Si dangling bond (backed by three O) with added O near the interface of SiO2 on Si0.75Ge0.25(001) strained to Si, 3.6 Å into the a-SiO2 from interface 2 by HISS (remark: one site in one model; shallow levels aren't counted; a lower structure may be missing; the passivant also bonds to other atoms) => stable charge state across the Si0.75Ge0.25 band gap -1 e